DFT results

* amorphous InGaZnO4, O atom (bonded to 1 In, 1 Ga and 1 Zn; 2.62 Å from the defect) at interstitial H (charge +1; as a hydroxyl; nearest metals In at 2.6 Å, In at 2.7 Å, Ga at 3.0 Å, Ga at 3.0 Å and Zn at 3.4 Å): DFT-r2SCAN (remark: such values missed their lab check; a learned potential made the glass) C_Q (e²qQ/h) of ¹⁷O 5.17 MHz, ηQ 0.04